Simulation summary

Task: estimate the HSE06 on r²SCAN+rVV10 geometries result for a Pca2_1 HfO2 (111) slab in vacuum (4 cation layers) (polar c axis, F⁻ adsorption on the positive face and F-for-O substitution on the negative face, 1 of each per 45 Å² surface cell) (remark: not checked against measurements; the k-mesh can miss a band edge).
Answer: ionization potential of the positively poled surface 8.36 eV, ionization energy of the negative polar surface 7.70 eV, electron affinity E_vac − E_C on the side with positive bound polarization charge 2.56 eV, electron affinity of the negative polar surface 1.89 eV and calculated E_g (counting any surface states) 5.8 eV

Q: What does transition-state theory on r²SCAN+rVV10 give for the reaction O-[C3H9Si]* + Ru(EtCp)2 → O-Ru(EtCp)* + [C3H9Si]EtCp (Ru(EtCp)2 = bis(ethylcyclopentadienyl)ruthenium) at a full inhibitor layer of (dimethylamino)trimethylsilane (bound by SiMe3(NMe2) + H* → SiC3H9* + C2H7N; 2.0 per nm²), less one molecule per cell, on (0001) surface of β-Si3N4 with 6.0 OH and 6.0 NH groups per square nanometre (cell footprint 1.50 nm², gas pressure set to 10 Pa) (remark: not checked against measurements; from a constrained structure, not a true saddle; the slab has a lower form; with estimated vibrations)?
A: The log10 of the prefactor of the reaction from the adsorbed state in s⁻¹ at 250 °C is 13.2 and the common logarithm of the forward reaction rate coefficient (per second, from the adsorbed state) at 250 °C is -42.5.

Q: What does rev-vdW-DF2 give for CHCNH2 adsorbed on Co(0001)?
A: The minimum bond length from adsorbed-species carbon to surface cobalt is 2.00 angstrom, the length of the C–H bond in the adsorbed state is 1.10 angstrom, the internal C-C bond length of the adsorbate is 1.42 angstrom, the length of the C–N bond in the adsorbed state is 1.37 angstrom and the longest N-H bond length in the adsorbate is 1.02 angstrom.

Q: What does scalar-relativistic r²SCAN give for a pair of neutral Al and Ag atoms in vacuum (most stable electronic state found)?
A: The highest occupied molecular orbital (HOMO) energy at r = 0.5 Å is -6.18 eV, the highest occupied molecular orbital (HOMO) energy at r = 0.6 Å is -6.55 eV, the highest occupied molecular orbital (HOMO) energy at r = 0.7 Å is -5.65 eV, the highest occupied molecular orbital (HOMO) energy at r = 0.8 Å is -4.84 eV, the highest occupied molecular orbital (HOMO) energy at r = 0.9 Å is -5.11 eV and the highest occupied molecular orbital (HOMO) energy at r = 1 Å is -4.60 eV.

Q: What does transition-state theory on r²SCAN+rVV10 give for the etch step (*Si)2(*SiF)Si• + CH2F2(g) → (*Si)2(*SiF)SiF + CH2F(g) (the dangling bond taking F from CH2F2) on (2×1)-reconstructed Si(100) surface with each dimer atom capped by a single F (1.18 nm² surface cell) (remark: this method missed its lab check on barriers; semilocal DFT tends to lower or remove radicals' barriers)?
A: The log₁₀[r(1 Torr, 25 °C)/s⁻¹] for reaction from the gas phase (r per free site) is -4.6, the log₁₀[r(1 Torr, 250 °C)/s⁻¹] for reaction from the gas phase (r per free site) is -1.4, the log₁₀[r(1 Torr, 600 °C)/s⁻¹] for reaction from the gas phase (r per free site) is 0.5, the log10 of the rate constant in s⁻¹ for reaction from the adsorbed state at 25 °C is -0.7, the log10 of the rate constant in s⁻¹ for reaction from the adsorbed state at 250 °C is 5.2 and the log10 of the rate constant in s⁻¹ for reaction from the adsorbed state at 600 °C is 8.4.

Task: estimate the scalar-relativistic PBE0 result for a pair of neutral Ne and Lu atoms in vacuum (collision: head-on, energy: CM frame, electronic state: lowest found) (remark: not checked against measurements).
Answer: closest-approach distance at 1000 eV 0.505 angstrom and closest-approach distance at 3000 eV 0.3462 angstrom

Q: What does r²SCAN give for a free-standing [110] NW (diameter 0.95 nm) of CuAl2 [I4/mcm, no. 140] (42-atom Al28Cu14 repeat unit, axial transport at 300 K) (remark: not checked against measurements)?
A: The G_ball is 3.94 G₀, the G_ballistic/A is 0.429 ×10¹⁵ S/m², the conductance per unit cross section relative to bulk in the ballistic limit is 0.490 and the fraction of bulk conductivity at the same constant scattering time is 0.204.

Q: What does optB88-vdW//rev-vdW-DF2 give for W-covered tetragonal WSi2(112) surface with Si termination (atomic W adlayer) (surface cell area 1.24 nm²) (remark: not checked against measurements)?
A: The E_form per adsorbate (mean, 0.8 nm⁻², μ_W = bulk W) is 1.44 eV, the E_form per adsorbate (mean, 17.7 nm⁻², μ_W = bulk W) is 0.87 eV and the E_form per adsorbate (mean, 19.3 nm⁻², μ_W = bulk W) is 0.93 eV.

Q: What does HSE06 on r²SCAN geometries give for a Ga atom (neighbours O at 1.80, 1.83, 1.85 and 1.90 Å; nearest metal Ga at 2.78 Å; 4.29 Å from the defect) at an O vacancy (charge +1; the missing O was bonded to 2 Ga; nearest metals Ga at 1.9 Å, Ga at 2.9 Å, Ga at 3.1 Å, Ga at 3.4 Å and Ga at 3.5 Å) in a-Ga2O3 (remark: not checked against measurements; a learned potential made the glass; this method's Ga and In couplings were 30 to 70% too small in two measured radicals; the isotropic part lacks core polarization; this form is never the stable one in HSE06)?
A: The ⁶⁹Ga Fermi-contact hyperfine constant is 25.5 MHz, the smallest-magnitude principal value of the ⁶⁹Ga hyperfine tensor is 23.9 MHz, the intermediate-magnitude ⁶⁹Ga A-tensor principal component is 24.6 MHz and the largest-magnitude principal value of the ⁶⁹Ga hyperfine tensor is 28.1 MHz.

Task: estimate the LAK + Boltzmann transport with a constant mean free path result for V3B2 [P4/mbm, no. 127] (at the r2SCAN equilibrium geometry) (remark: the same calculation in r2SCAN missed its lab check).
Answer: initial slope dρ_H/dB of the ordinary Hall resistivity for B ∥ a at 295 K (negative if electron-like) 2.69 ×10⁻¹⁰ m³/C, normal Hall coefficient at 295 K in a weak magnetic field parallel to c (negative for n-type conduction) 3.12 ×10⁻¹⁰ m³/C and ordinary ⟨R_H⟩ (295 K, B → 0, orientation average) 2.83 ×10⁻¹⁰ m³/C

Task: estimate the LAK on r²SCAN geometries result for β-Ga2O3 (C2/m) with 8.33% B occupancy of the Ga sublattice (N_B = 3.2×10²¹ cm⁻³) (charge-neutral periodic doping, site bonded to 4 oxygen atoms, cell fixed to the undoped r2SCAN lattice, no spin-orbit interaction) (remark: not checked against measurements).
Answer: doped-to-undoped conduction band velocity ratio at the filling level for one electron per dopant, corrected for supercell band folding 0.97, conduction-band spectral weight after unfolding, at the energy one electron per impurity atom would reach 88 %, B-derived fraction of the conduction band (CB) at the nominal Fermi level for one electron per impurity 1.0 % and projection of the pristine host conduction band onto the atom the dopant replaces, at the Fermi energy assuming one electron per dopant 3.8 %

Task: estimate the RPBE on PBEsol geometries result for interstitial oxygen atom at the 1/2⟨111⟩ screw dislocation in W [Im-3m, no. 229] (Burgers vector b = 1/2⟨111⟩, ξ = ⟨111⟩, linear defect density of 1 per 8.2 Å) (remark: the same calculation in r2SCAN missed its lab check).
Answer: segregation energy to the dislocation, sign chosen so that positive means attraction 1.64 eV

Q: What does ωB97M-V with measured sublimation enthalpies give for the reaction RuCl2(CO)3(g) + H2O(g) → Ru(s) + 3 CO(g) + 1/2 O2(g) + 2 HCl(g) (remark: this method missed its lab check)?
A: The ΔH_r at 298 K is 3.06 eV.

Q: What does optB88-vdW//PBE0-D3(BJ) give for the gas-phase reaction cyclo[C(CH2CH3)(SiI3)CHCHCHCH] → cyclo[C(CHCH3)CHCHCHCH] + SiHI3 (remark: not checked against measurements)?
A: The ΔH_rxn at 298 K is 105.3 kJ mol⁻¹.

Task: estimate the ωB97M-V//ωB97X-D3(BJ) result for OH⁻ formation from Mo(OH)2 by gas-phase DEA with loss of neutral Mo(OH) (remark: not checked against measurements).
Answer: 0 K thermochemical threshold energy 2.56 eV

Q: What does r²SCAN-D4//ωB97X-D3(BJ) give for cleavage of the Re(NH2)–O bond in gas-phase ReO(NH2) (remark: not checked against measurements)?
A: The BDE at 0 K is 7.24 eV.